Calculated properties

Nb2RhGa (Pmmm) was studied in DFT (PBEsol), where its V/N equals 15.5 Å3/atom.